Simulation summary

## Bi2SbAsSeTe5 in Pm
DFT (LDA) results
remark: doubtful: the gap is so narrow that the bands may be crossed or inverted
calculated band-gap energy: 0.05 eV

## ordered Ge1.5Sn1.5N4 in C2
DFT-PBE results
electron effective mass m*: 0.10 m_e

## pyrite IrO2 (110), 3.4 Å film
DFT-r2SCAN results
calculated band-gap energy: 0.00 eV
experiment: bulk IrO2 (rutile, P42/mnm): band gap = 0 eV (metallic, no gap)

## Ge in Ia-3, Si_Ge, 1 in 32
DFT-PBE results
average DOS within approximately ±0.4 eV of the Fermi level: 0.211 states/eV per atom